Formula, Symmetry, Theory, Result
orthorhombic BiErCl6, "Amm2, No. 38", r2SCAN+rVV10, formation energy from the elements -1.96 eV atom⁻¹
trigonal ordered MoTe1.5Se0.5, "P3m1, No. 156", rev-vdW-DF2, density 7.52 g/cc; signed distance to the hull of all other phases (positive above) 19 meV atom⁻¹